| formula | system | functional | remark | energy relative to the mean of the two neighbouring charge states (positive if this form is never stable) [eV] |
|---|---|---|---|---|
| amorphous InGaZnO_x (In/Ga/Zn molar ratio 5/1/3) | O vacancy (charge +1; the missing O was bonded to 3 In and 1 Zn; nearest metals Zn at 1.8 Å, In at 2.1 Å, In at 2.2 Å, In at 2.8 Å and Zn at 3.0 Å) | DFT-HSE06 | not checked against measurements; a learned potential made the glass; it may ionize in a larger cell | 0.82 |
| amorphous InGaZnO4 | O vacancy holding one H (charge 0; as H on metal; the missing O was bonded to 3 In and 1 Zn; nearest metals Zn at 1.8 Å, In at 2.2 Å, In at 2.4 Å, In at 2.4 Å and Ga at 3.7 Å) | DFT-HSE06 | not checked against measurements; a learned potential made the glass; a separate and much higher structure than the next lower charge's; it may ionize in a larger cell | 1.81 |